| Compound | Space group | Theory | Result |
|---|---|---|---|
| HgCu18Sr17P18 | P-3m1 | HSE | density 5.03 g/cc; ΔE vs. competing phases 25 meV/atom |
| Al15Ir24RuLa8 | Cmm2 | r²SCAN | density 12.29 g/cc; ΔE vs. competing phases 78 meV/atom; cohesive energy Ec 6.33 eV/atom; DOS at the Fermi level 0.53 per eV per atom |
| InTi3C2 MAX phase | - | r²SCAN | density 5.84 g/cc; ΔE vs. competing phases -16 meV/atom; cohesive energy Ec 6.17 eV/atom; DOS at the Fermi level 0.27 per eV per atom |
| Ti3NbC4 | Cmmm | r²SCAN | density 5.66 g/cc; ΔE vs. competing phases 1 meV/atom; cohesive energy Ec 7.28 eV/atom; DOS at the Fermi level 0.22 per eV per atom |
| ZnPdSc | Cmcm | r²SCAN | density 7.03 g/cc; ΔE vs. competing phases -41 meV/atom; cohesive energy Ec 3.93 eV/atom; DOS at the Fermi level 0.53 per eV per atom |
| RuPd8Se15 | R3 | r2SCAN+rVV10 | density 7.51 g/cc; ΔE vs. competing phases 160 meV/atom; cohesive energy Ec 3.65 eV/atom; DOS at the Fermi level 0.54 per eV per atom |
| ZrFe2P12 | C2/c | r2SCAN+rVV10 | density 4.14 g/cc; ΔE vs. competing phases 12 meV/atom; cohesive energy Ec 4.36 eV/atom |
| HgMg11Ba | C2/m | r2SCAN+rVV10 | density 3.14 g/cc; ΔE vs. competing phases 17 meV/atom; cohesive energy Ec 1.87 eV/atom; DOS at the Fermi level 0.38 per eV per atom |